Calculated properties

PET-OMAD-S (machine-learned potential) gives MoAg (space group Cmmm) (+2% uniaxial strain along [001]) an atomic volume of 15.8 Å3/atom. PBEsol predicts that strontium titanate (SrTiO3) (space group P4mm) (remark: doubtful) has a birefringence (ne − no) of -0.030. Measurements on SrTiO3 (phase not stated) find a size of the birefringence of 0.0024 (single crystal, fully 18O-substituted, approximate low-temperature maximum, under 1.40 kV/cm along [110], rotating analyzer). PET-OMAD-S (machine-learned potential) predicts that Ga2 In4 N1 Sb5 (space group P3m1) has an E_form of 0.07 eV per atom. PBE gives Nb1 O8 Ru2 Ti1 (space group P2/m) a DOS near EF (about ±0.4 eV) of 0.669 states/eV per atom.